Calculations on Rb₂PBr₅ [I4mm, no. 107] with HISS yield a CBM effective mass of 0.57 m_e.
With AM05, we obtain for Hf₂N₂S [I4/mmm, no. 139] (remark: doubtful) a CBM effective mass of 0.30 m_e.
With MVS, we obtain for CaLaSbTe [R3m, no. 160] a CBM effective mass of 0.33 m_e.
With DFT (r2SCAN), we obtain for CrAlH₆ [R3̄, no. 148] a CBM effective mass of 0.79 m_e.